Crystal & Theory & d$_{TS}$(Rh-O), breaking bond [angstrom] & Magnitude of the TS imaginary frequency with the slab atoms held fixed [cm-1] & Total net Bader charge of the adsorbed species in the TS geometry [e] & Zero-point energy correction to the forward activation energy [eV] \\
\hline
RhO* dissociation to Rh* and O* on the Rh(111) surface & rev-vdW-DF2 & 2.31 & 198 & -0.58 & -0.02 \\